DFT results

ωB97M-V//ωB97X-D3(BJ) run on gas-phase reaction CoCp(CO) + Si(OOH)(OSiH3)3 → CoH(OOSi(OSiH3)3)Cp(CO), second reactant: a molecular model of a hydroperoxide; surface modeled: silica (remark: not checked against measurements) finished: enthalpy of activation at 298 K (triplet pathway, from separated reactants) = 81.1 kJ mol⁻¹
RPBE//rev-vdW-DF2 run on AlH(CH3) adsorbed on Al/Sc-terminated Al3Sc(111) precovered with 5.2 I per nm², 1.16 nm² cell (remark: the same calculation in rev-vdW-DF2 missed its lab check on clean surfaces) finished: E_f relative to Al(s) and CH4(g) = 0.56 eV
PBEsol on HSE06 geometries run on wurtzite AlN in P63mc, Ca on Al's site next to Ca on Al's site, charge 0, spin 1, about C1 symmetry, nucleus: Ca with 4 N at 2.18 to 2.25 Å, part of the defect, 2.21 Å from the atom with the most spin (remark: the isotropic part lacks core polarization) finished: a_iso for calcium-43 = 1.50 MHz, anisotropic ⁴³Ca hyperfine constant b (A∥ = a + 2b) = -4.36 MHz
r2SCAN run on amorphous In-Ga-Zn oxide (In:Ga:Zn = 2:1:2), Zn atom (bonded to 4 O; 3.62 Å from the defect) at two interstitial H from a split H2 (charge 0; as one H on metal and a hydroxyl; the metals nearest to either H are Zn at 1.6 Å, In at 2.7 Å, In at 2.8 Å, Zn at 2.8 Å and In at 3.1 Å) (remark: not checked against measurements; a learned potential made the glass; with the core hole its sign may differ) finished: Zn 1s binding energy shift in the initial-state approximation, relative to the Zn mean in the pristine film = -0.14 eV, Zn 1s binding energy shift without final-state effects, relative to the same atom in the absence of the defect = -0.11 eV